| Formula | Case | Method | Remark | log10(s_r) at 300 °C, with s_r the reactive sticking coefficient without blocking by the layer |
|---|---|---|---|---|
| dissociation of adsorbed HCOOH into adsorbed CHOH and O on PF3-precovered Mo(110) (3.6 PF3 per nm²) | 1.12 nm² cell | harmonic transition-state theory on rev-vdW-DF2 | this method missed its lab check on clean surfaces' barriers; any barrier to entering the layer is left out | 0.0 |